First-principles data

We ran r²SCAN+SOC on neutral V_Au in intermetallic Pd2AuAgSn4 (space group #164) (32-atom host supercell, chemical potentials taken from the elemental phases) (remark: doubtful: it includes the strain energy of another functional's geometry) and found that its formation energy is 1.10 eV. We ran r²SCAN+SOC on neutral As_In (site 2 of 4) in In7AsSb6 (space group #119) (28-atom host supercell, chemical potentials taken from the elemental phases) (remark: doubtful: it includes the strain energy of another functional's geometry) and found that its formation energy is 1.72 eV. When neutral V_Hg in AgCuHgSnTe4 (space group #82) (32-atom host supercell, chemical potentials taken from the elemental phases) is calculated with MS0 (remark: doubtful: it includes the strain energy of another functional's geometry), the formation energy is 1.47 eV. We ran HSE06 hybrid DFT on a neutral Pt vacancy in La2YPt2 (space group P4/mbm) (30-atom cell, from the pure elements) (remark: doubtful: it includes the strain energy of another functional's geometry) and found that its formation energy is 2.77 eV. We ran PET-MAD-S 1.6 (machine-learned potential) on neutral V_Ge (5-fold site) in calcium copper zinc germanide (Ca2Cu4ZnGe3) (space group #115) (30-atom host supercell, chemical potentials taken from the elemental phases) and found that its formation energy is 1.81 eV. When neutral V_Sr in strontium mercury germanide (Sr2HgGe) (space group #225) (32-atom host supercell, chemical potentials taken from the elemental phases) is calculated with DFT (PBEsol) (remark: doubtful), the formation energy is 1.93 eV. When neutral V_Cu (site 1 of 2) in intermetallic Ti5Cu3 (space group #123) (in the copper-rich limit, using a cell of 32 atoms) is calculated with PET-OMat-S (machine-learned potential), the formation energy is 1.43 eV. We ran MACE-MPA-0 (machine-learned potential) on neutral V_Nb (next to 12 Fe and 4 Nb) in intermetallic Nb3Fe7CoAl (space group #156) (36-atom host supercell, chemical potentials taken from the elemental phases) (remark: not the ground state) and found that its formation energy is 2.67 eV. When a neutral Si-on-W antisite in NbWSiC3 (space group P3m1) (24-atom cell, from the pure elements) is calculated with DFT (PBEsol), the formation energy is -0.75 eV. When neutral C_i in magnesium scandium germanide (MgSc2Ge2) (space group #127) (30-atom host supercell, chemical potentials taken from the elemental phases) is calculated with r2SCAN meta-GGA, the formation energy is 0.10 eV. When neutral Cu_Pt (next to 8 Cu and 4 Pt) in intermetallic Pt3Cu5 (space group #65) (in the platinum-rich limit, using a cell of 32 atoms) is calculated with r2SCAN meta-GGA, the formation energy is 0.23 eV. We ran r2SCAN meta-GGA on neutral Sr_i in strontium magnesium iridium oxide (SrMgIrO6) (space group #149) (27-atom host supercell, chemical potentials taken from the elemental phases) and found that its formation energy is -5.72 eV. We ran r2SCAN meta-GGA on neutral V_Ta (next to 1 Ti and 7 W) in intermetallic TiTa6W5 (space group #71) (24-atom host supercell, chemical potentials taken from the elemental phases) and found that its formation energy is 4.81 eV. We ran r2SCAN meta-GGA on neutral V_Ru in intermetallic Ta3NbW2Ru2 (space group #25) (32-atom host supercell, chemical potentials taken from the elemental phases) and found that its formation energy is 2.74 eV. When neutral V_Si in iron aluminum silicide (Fe5Al4Si) (space group #123) (40-atom host supercell, chemical potentials taken from the elemental phases) is calculated with rMS-RPBEl (remark: doubtful: it includes the strain energy of another functional's geometry), the formation energy is 3.52 eV. We ran r2SCAN meta-GGA on neutral V_Ge (site 1 of 3) in strontium iridium silver germanide (Sr2Ir3AgGe4) (space group #21) (30-atom host supercell, chemical potentials taken from the elemental phases) and found that its formation energy is 2.00 eV. When neutral V_Au in intermetallic AuIn (space group #11) (in the gold-rich limit, using a cell of 24 atoms) is calculated with DFT (PBEsol) (remark: doubtful: it relaxed to a cell whose proportions differ from the given one's by over 8%), the formation energy is 0.88 eV. We ran DFT-LDA on neutral Ge_Mn in Mn2GeS4 (space group #227) (28-atom host supercell, chemical potentials taken from the elemental phases) (remark: doubtful: it includes the strain energy of another functional's geometry) and found that its formation energy is -0.06 eV. When neutral Sn_i in cadmium tin chloride (CdSnCl6) (space group #148) (32-atom host supercell, chemical potentials taken from the elemental phases) is calculated with WC (remark: doubtful: it includes the strain energy of another functional's geometry), the formation energy is -0.26 eV. When neutral Zr_Zn (8-fold site) in intermetallic Y2ZrZn3 (space group #164) (36-atom host supercell, chemical potentials taken from the elemental phases) is calculated with BEEF-vdW (remark: doubtful: it includes the strain energy of another functional's geometry), the formation energy is 1.71 eV. We ran r2SCAN meta-GGA on a neutral Ga interstitial in Ga3Al2N2P3 (space group I-4m2) (50-atom cell, from the pure elements) and found that its formation energy is 2.59 eV. We ran DFT (PBEsol) on neutral V_Mo (next to 3 N) in Ti2Mo6CN3 (space group #5) (36-atom host supercell, chemical potentials taken from the elemental phases) and found that its formation energy is 2.73 eV. We ran optB88-vdW on neutral H_i in hexagonal cadmium telluride (in the tellurium-rich limit, using a cell of 36 atoms) (remark: doubtful: it includes the strain energy of another functional's geometry) and found that its formation energy is 1.78 eV. When neutral V_Pt (next to 4 Mg and 5 Sc) in intermetallic MgSc3Pt2 (space group #26) (24-atom host supercell, chemical potentials taken from the elemental phases) is calculated with PET-OMAD-S (machine-learned potential), the formation energy is 3.13 eV. When neutral V_Ti in magnesium hafnium titanium carbide (MgHfTi2C) (space group #123) (30-atom host supercell, chemical potentials taken from the elemental phases) is calculated with PET-MAD-S 1.6 (machine-learned potential), the formation energy is 3.49 eV. We ran DFT (PBEsol) on neutral Ru_La in intermetallic La2Ru3Co (space group #166) (24-atom host supercell, chemical potentials taken from the elemental phases) and found that its formation energy is 2.71 eV. We ran HSE06 hybrid DFT on neutral In_Ti in intermetallic Ti4AgIn3 (space group #139) (32-atom host supercell, chemical potentials taken from the elemental phases) (remark: doubtful: it includes the strain energy of another functional's geometry) and found that its formation energy is 0.48 eV. When neutral V_Mg in calcium magnesium hydride (Ca4Mg3H14) (space group #157) (63-atom host supercell, chemical potentials taken from the elemental phases) is calculated with rSCAN (remark: doubtful: it includes the strain energy of another functional's geometry), the formation energy is 2.83 eV. We ran DFT (PBEsol) on neutral Ge_Ga (site 2 of 3) in barium gallium germanide (Ba4Ga3Ge) (space group #25) (32-atom host supercell, chemical potentials taken from the elemental phases) and found that its formation energy is -0.51 eV. We ran r2SCAN meta-GGA on neutral V_K in potassium hexafluoropalladate(IV) (K2PdF6) (space group #164) (27-atom host supercell, chemical potentials taken from the elemental phases) and found that its formation energy is 6.88 eV. We ran r2SCAN meta-GGA on neutral V_Pt in francium platinum telluride (Fr2PtTe2) (space group #71) (35-atom host supercell, chemical potentials taken from the elemental phases) and found that its formation energy is 2.07 eV. When neutral V_Bi in Na3Sr2CaSb2Bi (space group #38) (36-atom host supercell, chemical potentials taken from the elemental phases) is calculated with r²SCAN+rVV10 (remark: doubtful: it includes the strain energy of another functional's geometry), the formation energy is 3.38 eV.